## Ni5Mn3 intermetallic (I4/mmm, #139)
PBEsol results
magnetic moment: 1.64 μB/atom

## RhNi4 intermetallic (I4/mmm, #139), (001) biaxial strain, ε = -2%
PBEsol results
remark: doubtful: the k-mesh, or the interpolation on it, may be too coarse
magnetocrystalline anisotropy energy (positive for an easy axis): -0.006 meV atom⁻¹
MAE density (easy axis if positive): -0.092 MJ/m³

## K2CuCoH6 (P-3m1)
PBEsol results
atomic volume: 12.4 Å³ per atom

## hafnium scandium copper silicide HfScCu2Si2 (P21/m, #11), (100) biaxial strain, ε = +2.4%
PET-OMAD-S (machine-learned potential) results
strain energy: 13.48 meV atom⁻¹
mean in-plane normal stress in the tension-positive convention: 5.851 GPa

## lanthanum nickel sulfide La3Ni2S6 (I4/mmm, #139), (001) biaxial strain, ε = +2.4%
HSE06 results
atomic volume: 22.8 Å³ per atom

## La10Ag8ZnCu intermetallic (I4/mmm, #139)
HISS results
calculated energy band gap: 0.00 eV

## Hf6SnBi2 intermetallic (P-62m, #189), +1.5% uniaxial deformation along [0001]
PBEsol results
density of states N(E) averaged over approximately E_F ± 0.2 eV: 0.389 states/eV per atom
strain energy: 1.588 meV atom⁻¹
uniaxial stress σ (positive in tension): 1.565 GPa

## magnesium cadmium tin selenide Mg3CdSn2Se6 (P4mm, #99)
r²SCAN+rVV10 results
density of states N(E) averaged over approximately E_F ± 0.4 eV: 0.076 states/eV per atom

## IrSn2 intermetallic (Fm-3m, #225), (001) biaxial strain, ε = +0.8%
r2SCAN results
ρ: 10.95 g/cm³
average nearest-neighbor distance: 2.767 Å
shortest Ir–neighbor distance in the first coordination shell: 2.767 Å
distance from iridium to the furthest atom in its first coordination sphere: 2.767 Å
strain perpendicular to the (001) plane: -0.913 %

## Ru7Pb3 intermetallic (C2/m, #12)
r2SCAN results
formation energy from the elements: 0.58 eV atom⁻¹

## vanadium selenide V2Se3 (C2/m, #12), +1.6% [010] uniaxial strain, lateral dimensions fixed
r²SCAN+D3(BJ) results
strain energy: 2.737 meV atom⁻¹
uniaxial stress σ (positive in tension): 2.818 GPa

## Hf4AgIn3 (I4/mmm), +1% biaxial strain in the (100) plane
mBEEF results
calculated energy band gap: 0.00 eV